DFT results

CoZn3Te4 [P-42m] by LDA (remark: doubtful: it includes the strain energy of another functional's geometry) -> heat of formation -0.2 eV per atom
Rh4GaAlSn2 [Pmmm] by HSE -> theoretical bandgap energy 0.0 eV
SrCa2SSe2 [Immm], -2.4% biaxial strain in the (001) plane by DD-RSH-CAM+SOC -> theoretical bandgap energy 3.4 eV
GaAlN2 [I-42d], -0.75% biaxial strain in the (001) plane by HSE -> theoretical minimum direct band gap 4.351 eV, energy difference ΔE with respect to the unstrained lattice 1.224 meV atom⁻¹, mean biaxial stress (tension positive) -2.242 GPa
chalcopyrite MgSiSb2 by LDA -> heat of formation 0.0 eV per atom
Mg8Cu2AlZn [P422], +1% uniaxial strain along [001] by GGA-PBEsol -> lowest zone-centre optic mode frequency (negative when imaginary) 100.7 1/cm
Nb6Pt3CuNi2 [C2/m] by PET-OMat-S (machine-learned potential) -> Hill shear modulus 81.91 GPa, Hill Young's modulus E_H 215.3 GPa, largest normal-mode wavenumber at the simulation cell's Brillouin-zone center 255.9 1/cm, ΔH_mix relative to Nb2PtNi (P4/mmm) and Nb2PtCu (P4/mmm) -0.170 meV atom⁻¹, Poisson's ratio (Hill) 0.314, longitudinal acoustic velocity (polycrystalline average) 5.080 km s⁻¹
Al3AsSb2 [P3m1] by LDA -> lowest zone-centre optic mode frequency (negative when imaginary) 46.13 1/cm
Ba2Y2LiAg3 [I4mm], -1.5% uniaxial strain along [001], other dimensions held by r²SCAN -> average nearest-neighbor distance ⟨d_NN⟩ 3.170 angstrom, shortest Ag–X distance (X in the first shell) 3.039 angstrom, longest Ag–X distance (X = first-shell neighbor) 3.834 angstrom
PdRhIn2 [Fm-3m] by LDA -> theoretical bandgap energy 0.0 eV
MgAg2GeS4 [I-4] by r²SCAN+D3(BJ)-ATM -> volume per atom 22 A^3/atom
Pb3MgSe2Te2 [R3m], +2% biaxial strain in the (10-10) plane by LDA -> volume per atom 29 A^3/atom
PdSnSb2 [Cmmm] by GGA-PBEsol -> calculated density 8.077 g/cm³, average nearest-neighbor distance ⟨d_NN⟩ 2.705 angstrom, unit-cell parameter a 5.659 angstrom, lattice parameter b 8.251 angstrom, cell length c 4.127 angstrom, average distance from the Pd site to its 6 nearest neighbors 2.719 angstrom
MgPtPdGa [Pmmm] by GGA-PBEsol -> volume per atom 15 A^3/atom
HfAgGa2 [P4/mmm], on the lattice of NbAgGa2 by LDA -> density of states within about 0.2 eV of the Fermi energy 0.303 states/eV per atom
BaSr2NiSi2O8 [P-3m1] by PBEsol+U -> volume per atom 13 A^3/atom